Calculated properties

InGaAl₂P₄ (space group #160), -0.75% isotropic strain within the (101̄0) plane by PBE+D3 → ΔE vs. the undeformed cell 1.187 meV per atom, average in-plane stress (tensile positive) -1.169 GPa
monoclinic Al$_{4}$S$_{3}$Se$_{3}$ (space group P2/m), -0.75% uniaxial strain along [100] by PBE+D3(BJ) → ΔE vs. the undeformed cell 0.484 meV per atom, applied uniaxial stress (σ > 0 for tension) -1.007 GPa
wurtzite aluminum antimonide, +1% biaxial strain in the (11-20) plane, other dimensions held by r2SCAN+D4 → ΔE vs. the undeformed cell 2.474 meV per atom, average in-plane stress (tensile positive) 1.343 GPa
SnSiO4 (space group C2), +1.2% biaxial strain in the (010) plane by DFT-PBE → ΔE vs. the undeformed cell 0.754 meV per atom, average in-plane stress (tensile positive) 0.799 GPa